DFT results

* Mg2Ge in Pnma: DFT-r2SCAN near-Fermi-level density of states (DOS, window half-width ≈ 0.4 eV) 0.150 states/eV per atom, energy difference ΔE with respect to the Fm-3m phase 93.78 meV/atom
* Te₃P₄ in R-3m, using the Te₃As₄ cell parameters: rev-vdW-DF2 (remark: doubtful: a control may not isolate what it is meant to, or may not be quite as described) near-Fermi-level density of states (DOS, window half-width ≈ 0.4 eV) 0.337 states/eV per atom
* Sb₃Ga₃N₅As in P3m1, under biaxial strain of +1% in the (0001) plane: r2SCAN+D3(BJ) near-Fermi-level density of states (DOS, window half-width ≈ 0.4 eV) 0.212 states/eV per atom, E_strained − E_unstrained 2.400 meV/atom, average in-plane stress (σxx + σyy)/2 (tensile > 0) 2.434 GPa
* PbCdSn2TeSe3 in Pmmm: DFT-r2SCAN (remark: doubtful) near-Fermi-level density of states (DOS, window half-width ≈ 0.4 eV) 0.113 states/eV per atom
* Au₂CoGeS₄ in Pmn2₁, nonmagnetic calculation: SCAN+rVV10 near-Fermi-level density of states (DOS, window half-width ≈ 0.4 eV) 0.557 states/eV per atom
* Ta₄CoFe₃ in I4/mmm: DFT-PBEsol near-Fermi-level density of states (DOS, window half-width ≈ 0.4 eV) 0.906 states/eV per atom, spin polarization around the Fermi energy 35.70 %, maximum site-projected spin moment 1.178 μ_B
* CoPd₄ in I4/m, nonmagnetic calculation: DFT-PBEsol near-Fermi-level density of states (DOS, window half-width ≈ 0.4 eV) 2.031 states/eV per atom
* NiPtAg₄Cu₁₀ in Pm, -3% axial strain in the [001] direction: DFT-HSE06 near-Fermi-level density of states (DOS, window half-width ≈ 0.4 eV) 0.269 states/eV per atom
* Cu5Al6 in Immm, on the lattice of Pt5Al6: DFT-PBEsol near-Fermi-level density of states (DOS, window half-width ≈ 0.4 eV) 0.315 states/eV per atom
* MoCo₂Al in Fm-3m, ↑↑↓↓ spin order: DFT-PBEsol near-Fermi-level density of states (DOS, window half-width ≈ 0.4 eV) 1.080 states/eV per atom, maximum site-projected spin moment 0.930 μ_B, energy referenced to the solution from a parallel initial spin alignment 31.57 meV per Co atom
* Hf₄Se₇Te in P3m1, under biaxial strain of -3% in the (0001) plane: rVV10 near-Fermi-level density of states (DOS, window half-width ≈ 0.4 eV) 0.187 states/eV per atom, E_strained − E_unstrained 18.10 meV/atom, average in-plane stress (σxx + σyy)/2 (tensile > 0) -3.767 GPa
* Ag3PtCu2Al10 in Amm2: DFT-r2SCAN near-Fermi-level density of states (DOS, window half-width ≈ 0.4 eV) 0.342 states/eV per atom